DFT results

Q: What does r²SCAN give for tetragonal La-Ni-Ga compound LaNi2Ga2 (#139)?
A: The D_calc is 7.451 g/cm³, the ⟨dNN⟩ is 2.549 Å, the length of lattice vector a is 4.227 Å, the cell parameter along the c axis is 9.871 Å and the mean distance between the nickel site and the 4 closest atoms is 2.374 Å.

Task: estimate the GGA-PBEsol result for cubic Sc2GeSe4 (#227).
Answer: elastic modulus C44 10.20 GPa, ν (Hill average) 0.413, aggregate compressional wave velocity VP 3.883 km s⁻¹, transverse acoustic velocity vT in polycrystalline form 1.495 km s⁻¹ and θD from the mean sound velocity 172.6 K

Task: estimate the GGA-PBEsol result for LaYSeTe (R3m) (remark: without LO-TO splitting).
Answer: highest optical phonon frequency at Γ 203 1/cm

Task: estimate the r²SCAN result for tetragonal Mg-Hf-Zn compound MgHfZn (#107).
Answer: E_form -0.08 eV atom⁻¹

Q: What does GGA-PBEsol give for trigonal SiS2 (#154)?
A: The lowest ω_opt(Γ) (< 0 if imaginary) is 57.62 1/cm, the relative permittivity εr (electronic contribution, averaged over directions) is 6.264, the long-wavelength index of refraction (isotropic average) is 2.503 and the ne − no is 0.165.

Task: estimate the GGA-PBEsol result for hexagonal chromium arsenide (CrAs2) (#187).
Answer: lowest ω_opt(Γ) (< 0 if imaginary) 169.3 1/cm

Task: estimate the HSE06+BSE result for Na4Br3Cl (Pm-3m).
Answer: RI at 589 nm (incl. excitons) 1.870

Task: estimate the DD-RSH-CAM result for monoclinic CaZrGeO5 (#15).
Answer: calculated direct gap Eg,dir 7.452 eV

Task: estimate the r²SCAN result for orthorhombic Nb-Au compound NbAu (#67).
Answer: electronic DOS in a window of about ±0.2 eV centered on the Fermi energy 0.633 states/eV per atom and average electron speed at the Fermi level 5.256 10⁵ m/s

Task: estimate the GGA-PBEsol result for Ca3FeCu2O6 (C2/m).
Answer: atomic volume 11.6 Å^3/atom

Task: estimate the optB88-vdW result for cubic zinc nickel antimonide (ZnNi2Sb) (#225).
Answer: electronic DOS in a window of about ±0.2 eV centered on the Fermi energy 0.381 states/eV per atom and average electron speed at the Fermi level 6.402 10⁵ m/s

Task: estimate the PBEsol+DMFT result for hexagonal Ru-Ir compound RuIr3 (#187).
Answer: largest persistent d-electron local moment in the paramagnet 0.102 Bohr magnetons, instantaneous d-shell moment (maximum over sites) 1.584 Bohr magnetons and quasiparticle mass renormalisation 1.051

Q: What does vdW-DF-C09 give for monoclinic strontium tantalum oxide (SrTaO2) (#12)?
A: The atomic volume is 13.1 Å^3/atom.

Task: estimate the GGA-PBEsol result for orthorhombic Cs3TaS2Po2 (#42).
Answer: CBM effective mass 0.94 m_0

Task: estimate the SCAN result for trigonal calcium magnesium hydride (Ca2MgH6) (#164).
Answer: CBM effective mass 0.49 m_0

Q: What does r²SCAN give for trigonal In4N2PSb (#156) (remark: without LO-TO splitting)?
A: The highest optical phonon frequency at Γ is 509 1/cm.